We ran r2SCAN+rVV10 on AgAsP2Se6 (space group R-3, no. 148) and found that its elastic constant C11 is 69.4 GPa, its elastic constant C12 is 34.4 GPa, its elastic constant C13 is 9.5 GPa, its elastic constant C33 is 27.2 GPa, its elastic constant C44 is 5.1 GPa and its elastic constant C14 is 0.1 GPa.